Simulation summary

Ba3NbO6 (space group No. 1) was studied in r2SCAN and HSE06, where its ε(0) equals 22.
ordered Sn0.75Ge0.25O2 (space group No. 71) was studied in r2SCAN meta-GGA, where its root-mean-square displacement of tin atoms along a at 298 K equals 0.047 angstrom, its rms displacement of Sn along the b axis at 298 K equals 0.058 angstrom, its 298 K rms displacement ⟨u_c²⟩^(1/2) of tin atoms equals 0.058 angstrom, its root-mean-square displacement of germanium atoms along a at 298 K equals 0.049 angstrom, its rms displacement of Ge along the b axis at 298 K equals 0.062 angstrom and its 298 K rms displacement ⟨u_c²⟩^(1/2) of germanium atoms equals 0.057 angstrom.
PtSn4 (space group Ccce) (at 300 K) was studied in r2SCAN meta-GGA (remark: metallic, and in good metals electrons carry most of the heat; the lattice part leaves out scattering by electrons, so may be too high), where its lattice thermal conductivity along the a axis equals 3.4 W/(m K), its b-axis lattice thermal conductivity equals 1.8 W/(m K) and its κ_ph ∥ c equals 2.9 W/(m K).
MgNb3O8 (space group Cm) was studied in PBEsol+U, where its 46 component of the elastic stiffness tensor in Voigt notation equals 4.0 GPa.
MnFeV4O12 (space group No. 5) was studied in r2SCAN+U and HSE06, where its ε(0) equals 9.
Within r2SCAN meta-GGA, BaCa2Si3O9 (space group No. 2) (at 600 K) is found to have a phonon frequency at 50% of cumulative κ_lat (grain size 100 nm) of 60 cm-1 and a phonon frequency at 90% of cumulative κ_lat (grain size 100 nm) of 322 cm-1.
Within r2SCAN with spin–orbit coupling, electrons as charge carriers in β′-molybdenum trioxide is found to have a Seebeck coefficient α for a doping density of 1e+18/cm³ at 900 K of -696 uV/K, a Seebeck coefficient α for a doping density of 1e+19/cm³ at 900 K of -497 uV/K, a Seebeck coefficient α for a doping density of 1e+20/cm³ at 900 K of -300 uV/K and a Seebeck coefficient α for a doping density of 1e+21/cm³ at 900 K of -120 uV/K.
Within r2SCAN with spin–orbit coupling, electrons in HgInPSe (space group R3m) (remark: The undoped crystal's own electrons and holes change the coefficient by 10 μV/K or more up to 10¹⁸ per cm³ at 600 K and up to 10¹⁸ at 900 K, and the second set's often at heavier doping and lower temperature too. Those values hang on the gap, and on giving electrons and holes the same relaxation time. r2SCAN usually makes a gap too narrow. HSE06 gives these bands a gap of 0.55 eV) is found to have a maximum PF/τ at 300 K of 0.66 ×10¹⁰ W/(m K² s), a maximum PF/τ at 600 K of 2.0 ×10¹⁰ W/(m K² s) and a maximum PF/τ at 900 K of 3.9 ×10¹⁰ W/(m K² s).